First-principles data

formula & space group & case & method & computed band gap [eV] \\
\hline
Ca2IrNi & R3m & on the lattice of Sr2IrNi & DFT-LDA & 0.0 \\